{"formula": "a-InGaZnO4", "case": "O atom (bonded to 3 In and 1 Ga; to 2 In and 1 Ga without the defect; 2.97 Å from the defect) at interstitial H (charge -1; as H on metal; nearest metals Ga at 1.6 Å, In at 2.1 Å, In at 2.7 Å, Zn at 3.3 Å and In at 3.4 Å)", "xc": "HSE06 on r²SCAN geometries", "remark": "such values missed their lab check; a learned potential made the glass; usually not the lowest form at this charge", "¹⁷O quadrupolar coupling constant C_Q [MHz]": 3.60}